First-principles data

Q: What does transition-state theory on ωB97M-V//r²SCAN+rVV10 give for the reaction O-Sb(NMe2)2* + H2S → O-Sb(NMe2)(SH)* + HNMe2 (co-reactant's ligand exchange; following O-H* + Sb(NMe2)3 → O-Sb(NMe2)2* + HNMe2; the grafted Sb is bonded to one O of the surface) on SiO2(101) surface (α-cristobalite) bearing 4.9 OH/nm² as single silanols (in-plane supercell area 1.63 nm²) (remark: r2SCAN+rVV10 missed its lab check on barriers)?
A: The log₁₀ of the rate of crossing the barrier from the gas, per free site, in s⁻¹, at p = 1 Torr and T = 100 °C is 0.6, the log₁₀ of the rate of crossing the barrier from the gas, per free site, in s⁻¹, at p = 1 Torr and T = 200 °C is 0.8, the log₁₀ of the rate of crossing the barrier from the gas, per free site, in s⁻¹, at p = 1 Torr and T = 300 °C is 1.0, the log₁₀ of the rate of crossing the barrier from the gas, per free site, in s⁻¹, at p = 1 Torr and T = 400 °C is 1.1, the log10 k (s⁻¹) for barrier crossing from the adsorbed state, 100 °C is 6.4 and the log10 k (s⁻¹) for barrier crossing from the adsorbed state, 200 °C is 7.5.